Simulation summary

[r²SCAN+rVV10] CaLaThB3N6 (P-1, No. 2): density = 6.04 g/cm³, energy above competing phases = 11 meV/atom, cohesive energy = 6.63 eV/atom
[DFT-r2SCAN] KBaAuTe (P4/nmm, No. 129): density = 5.90 g/cm³, energy above competing phases = 126 meV/atom, cohesive energy = 3.32 eV/atom
[DFT-r2SCAN] TiNbAs2 (P21/m): density = 6.73 g/cm³, energy above competing phases = 69 meV/atom, cohesive energy = 5.07 eV/atom, states at Fermi level = 0.34 per eV per atom
[DFT-r2SCAN] HfTi7 (P-6m2, No. 187): density = 5.94 g/cm³, energy above competing phases = 40 meV/atom, cohesive energy = 4.86 eV/atom, states at Fermi level = 0.82 per eV per atom
[DFT-r2SCAN] Au2RuO6 (C2/m, No. 12): density = 7.51 g/cm³, energy above competing phases = 223 meV/atom, cohesive energy = 3.61 eV/atom
[DFT-r2SCAN] pyrochlore Cd2Sb2O7: density = 7.04 g/cm³, energy above competing phases = -55 meV/atom, cohesive energy = 3.98 eV/atom
[r²SCAN+rVV10] CaBi2O4 (C2/m): density = 7.33 g/cm³, energy above competing phases = 24 meV/atom, cohesive energy = 4.57 eV/atom
[DFT-r2SCAN] BeCO3 (R-3c, No. 167): density = 3.21 g/cm³, energy above competing phases = 272 meV/atom, cohesive energy = 5.78 eV/atom
[DFT-r2SCAN] SrHfPtAu2 (C2/c, No. 15): density = 12.62 g/cm³, energy above competing phases = 75 meV/atom, cohesive energy = 5.03 eV/atom, states at Fermi level = 0.44 per eV per atom
[DFT-r2SCAN] Fe2Rh3Si (P-3m1, No. 164): density = 9.51 g/cm³, energy above competing phases = 45 meV/atom, cohesive energy = 5.50 eV/atom, states at Fermi level = 0.71 per eV per atom
[DFT-r2SCAN] Mg2Ti3 (P-3m1, No. 164): density = 3.35 g/cm³, energy above competing phases = 38 meV/atom, cohesive energy = 3.46 eV/atom, states at Fermi level = 0.63 per eV per atom
[DFT-r2SCAN] AgFe3S5 (P21, No. 4): density = 3.78 g/cm³, energy above competing phases = 55 meV/atom, cohesive energy = 3.97 eV/atom